Simulation summary

SiO2 (silica) (#152), α-quartz structure, in biaxial tension in (10-10), equal strains in the plane, free along its normal | r²SCAN (remark: past the peak, where the crystal may have given way) | out-of-plane strain at 23% biaxial strain -10.4 %